* trigonal Mo₂SSe₂Te [P3m1], +1% (0001) biaxial strain: WC hole conductivity effective mass (directional harmonic mean) 0.858 mₑ
* monoclinic Ga₃AlP₃As [Cm], +3% (001) biaxial strain: PBEsol+D3(BJ) hole conductivity effective mass (directional harmonic mean) 0.199 mₑ, strain energy 17.00 meV/atom, direction-averaged in-plane stress σ_ip (positive for tension) 4.282 GPa
* monoclinic SnGeSi₂O₈ [Pm], +1.5% (001) biaxial strain: r²SCAN+D3(BJ)-ATM hole conductivity effective mass (directional harmonic mean) 1.377 mₑ, strain energy 5.396 meV/atom, direction-averaged in-plane stress σ_ip (positive for tension) 6.286 GPa
* tetragonal Sr₂TiSnO₆ [I4/m]: PBE (remark: doubtful) hole conductivity effective mass (directional harmonic mean) 1.723 mₑ
* rhombohedral AlSc₃O₆ [R3], uniaxial [0001] strain of -1.5%: AM05 hole conductivity effective mass (directional harmonic mean) 1.242 mₑ
* Li2VNbO6 [R-3]: TPSS (remark: doubtful) hole conductivity effective mass (directional harmonic mean) 0.871 mₑ
* orthorhombic perovskite BaPbO₃, uniaxial [100] strain of +0.5%: PBEsol (remark: doubtful: the gap is so narrow that the bands may be inverted) hole conductivity effective mass (directional harmonic mean) 1.622 mₑ
* trigonal In₂AlP₂As [P3m1]: PBEsol hole conductivity effective mass (directional harmonic mean) 0.137 mₑ, arithmetic mean of the Voigt and Reuss shear moduli 33.24 GPa, E_Hill 85.74 GPa, elastic modulus C11 118.6 GPa, elastic modulus C12 45.37 GPa
* monoclinic Ba₄Zn₂AsPBi₂ [Cm], +3% equibiaxial strain in (001), other strain components zero: PBE hole conductivity effective mass (directional harmonic mean) 0.208 mₑ, strain energy 11.01 meV/atom, direction-averaged in-plane stress σ_ip (positive for tension) 1.825 GPa
* cubic ordered Mg₀.₇₅Zn₀.₂₅O [Pm3̄m], uniaxial [111] strain of -4.5%: PBE (remark: doubtful) hole conductivity effective mass (directional harmonic mean) 0.959 mₑ
* cubic MgSc₂S₄ [Fd3̄m]: PBEsol hole conductivity effective mass (directional harmonic mean) 0.542 mₑ
* rutile TiO2 [P42/mnm], +1.5% biaxial strain in the (001) plane: GFN1-xTB (tight binding) hole conductivity effective mass (directional harmonic mean) 0.892 mₑ, strain energy 2.902 meV/atom, direction-averaged in-plane stress σ_ip (positive for tension) 3.235 GPa; vs expt.: unstrained TiO2 (anatase, I41/amd): hole mass 0.8 m_e
* Zn2InGaO5 [P63/mmc], +4.5% biaxial strain in the (0001) plane: PBE hole conductivity effective mass (directional harmonic mean) 6.628 mₑ, strain energy 31.02 meV/atom, direction-averaged in-plane stress σ_ip (positive for tension) 8.386 GPa
* trigonal ordered In₀.₂₅Al₀.₇₅P [P3m1], +3% (112̄0) biaxial strain: PBEsol hole conductivity effective mass (directional harmonic mean) 0.320 mₑ
* rhombohedral NaAsNF [R3m]: PBEsol hole conductivity effective mass (directional harmonic mean) 1.255 mₑ
* GeSi2N4 [Pm], +1.5% biaxial strain in the (001) plane: GFN1-xTB (tight binding) hole conductivity effective mass (directional harmonic mean) 1.903 mₑ, strain energy 4.422 meV/atom, direction-averaged in-plane stress σ_ip (positive for tension) 4.021 GPa
* orthorhombic In₂GaAlSb₄ [Pmm2]: revTPSS (remark: doubtful: the gap is so narrow that the bands may be inverted) hole conductivity effective mass (directional harmonic mean) 0.056 mₑ
* rhombohedral Bi₂FeAlO₆ [R3], +3% strain along the [0001] axis, no transverse cell relaxation: LDA+U hole conductivity effective mass (directional harmonic mean) 2.169 mₑ, maximum local spin moment 4.187 Bohr magnetons
* monoclinic BaB₂S₄ [Cc], +2.4% equibiaxial strain in (100), other strain components zero: PBEsol+D3 (remark: doubtful) hole conductivity effective mass (directional harmonic mean) 1.452 mₑ
* Ga4TeSeS2 [Fmm2]: r²SCAN (remark: doubtful: the gap is so narrow that the bands may be inverted) hole conductivity effective mass (directional harmonic mean) 0.433 mₑ
* orthorhombic W₂TeO₉ [Cmmm], sheared by +4.5% between the [001] and [010] axes: PBE (remark: doubtful) hole conductivity effective mass (directional harmonic mean) 1.677 mₑ
* orthorhombic SrCaZr₂O₆ [Pmm2]: PW91 (remark: doubtful) hole conductivity effective mass (directional harmonic mean) 1.808 mₑ
* tetragonal Ca₄NSbBr₂ [I4̄m2], at 1 GPa: revPBE+D3(BJ) (remark: doubtful) hole conductivity effective mass (directional harmonic mean) 0.895 mₑ
* monoclinic SnGe₃SeTe₃ [Cm], +1% (001) biaxial strain: PBE hole conductivity effective mass (directional harmonic mean) 0.261 mₑ, strain energy 1.414 meV/atom, direction-averaged in-plane stress σ_ip (positive for tension) 0.844 GPa